Calculated properties

* Cu3La3Si (C2/m, monoclinic): r2SCAN resistivity times mean free path along worst axis 39.5 ×10⁻¹⁶ Ω m², spin polarisation of current -7 %
* Pd5Ba2Sb (I4mm, tetragonal): r2SCAN resistivity times mean free path along worst axis 66.7 ×10⁻¹⁶ Ω m²
* AuZrHf2N (P4/mmm, tetragonal): r2SCAN resistivity times mean free path along worst axis 15.3 ×10⁻¹⁶ Ω m²
* Rh4ScLa2Sb3 (P-4m2, tetragonal): r2SCAN resistivity times mean free path along worst axis 47.2 ×10⁻¹⁶ Ω m²
* Sn4RuNi3La2 (P-4m2, tetragonal): r2SCAN resistivity times mean free path along worst axis 43.2 ×10⁻¹⁶ Ω m²
* TiYAs (P4/nmm, tetragonal): r2SCAN resistivity times mean free path along worst axis 48.4 ×10⁻¹⁶ Ω m², spin polarisation of current 27 %
* Al4InRhSc (P4/mmm, tetragonal): r2SCAN resistivity times mean free path along worst axis 25.5 ×10⁻¹⁶ Ω m²
* Y3Ir6P5 (Pmmn): r2SCAN resistivity times mean free path along worst axis 139 ×10⁻¹⁶ Ω m²
* CuPt2Sr4 (R-3m, rhombohedral): r2SCAN resistivity times mean free path along worst axis 24.0 ×10⁻¹⁶ Ω m²
* IrLaSi (P6_3/mmc, hexagonal): r2SCAN resistivity times mean free path along worst axis 16.9 ×10⁻¹⁶ Ω m²
* AuNi2Sc6 (Immm, orthorhombic): r2SCAN resistivity times mean free path along worst axis 32.4 ×10⁻¹⁶ Ω m²
* SnRh2Y2 (C2/c, monoclinic): r2SCAN resistivity times mean free path along worst axis 30.2 ×10⁻¹⁶ Ω m²
* CuFe4Zr5 (P4/mmm, tetragonal): r2SCAN resistivity times mean free path along worst axis 45.8 ×10⁻¹⁶ Ω m²
* Y3CaSi8 (P-4m2, tetragonal): r2SCAN resistivity times mean free path along worst axis 27.9 ×10⁻¹⁶ Ω m²
* In2Pt3Si (Cmcm, orthorhombic): r2SCAN resistivity times mean free path along worst axis 22.5 ×10⁻¹⁶ Ω m²
* ZnGaSn2 (R3m): r2SCAN resistivity times mean free path along worst axis 15.1 ×10⁻¹⁶ Ω m²
* diiron nitride (P-1, triclinic): r2SCAN resistivity times mean free path along worst axis 24.2 ×10⁻¹⁶ Ω m², spin polarisation of current -45 %
* Ca3Au2Bi2 (Cmmm): r2SCAN+rVV10 resistivity times mean free path along worst axis 33.8 ×10⁻¹⁶ Ω m²
* MnVYGe2 (I-4m2, tetragonal): r2SCAN resistivity times mean free path along worst axis 24.1 ×10⁻¹⁶ Ω m², spin polarisation of current -30 %
* MoW3Ta6 (P2_1/m, monoclinic): r2SCAN resistivity times mean free path along worst axis 9.81 ×10⁻¹⁶ Ω m²
* Rh4Fe3Cr2 (C2/m, monoclinic): r2SCAN resistivity times mean free path along worst axis 15.9 ×10⁻¹⁶ Ω m², spin polarisation of current 25 %
* Cr2BaP2 (I4/mmm, tetragonal): r2SCAN resistivity times mean free path along worst axis 76.3 ×10⁻¹⁶ Ω m²
* Ga5ZnRu6 (Cmmm, orthorhombic): r2SCAN resistivity times mean free path along worst axis 7.71 ×10⁻¹⁶ Ω m², spin polarisation of current 3 %
* Ga5Ca3Sr2Si5 (P-6m2, hexagonal): r2SCAN resistivity times mean free path along worst axis 39.7 ×10⁻¹⁶ Ω m²
* RhSrAs2 (Cmcm, orthorhombic): r2SCAN resistivity times mean free path along worst axis 46.4 ×10⁻¹⁶ Ω m²
* In2MgSr (P4/mmm, tetragonal): r2SCAN resistivity times mean free path along worst axis 29.0 ×10⁻¹⁶ Ω m²
* Ca8Cu2In (C2/m): r2SCAN resistivity times mean free path along worst axis 36.5 ×10⁻¹⁶ Ω m²
* GaRu5W2B2 (P4/mbm, tetragonal): r2SCAN resistivity times mean free path along worst axis 106 ×10⁻¹⁶ Ω m²
* Rh2Ca3As2 (Pbcm, orthorhombic): r2SCAN resistivity times mean free path along worst axis 215 ×10⁻¹⁶ Ω m²
* HfTiMnFe (P4mm): r2SCAN resistivity times mean free path along worst axis 9.84 ×10⁻¹⁶ Ω m², spin polarisation of current 37 %
* YCuAl2 (Cmcm): r2SCAN resistivity times mean free path along worst axis 17.3 ×10⁻¹⁶ Ω m²
* SnAl4Zn3Ca2 (P-4m2, tetragonal): r2SCAN resistivity times mean free path along worst axis 95.1 ×10⁻¹⁶ Ω m²